With PBEsol, we obtain for Ru2CoPtNi2Al6 (I4mm) an alloy formation enthalpy from the P4mm parent compounds RuPtNiAl3 and RuCoNiAl3 of -0.037 meV/atom, a νH of 0.281, a polycrystalline longitudinal sound velocity of 6.343 km/s, a transverse sound velocity vt of the polycrystalline aggregate of 3.502 km/s and an elastic-constant Debye temperature TD of 499.1 K.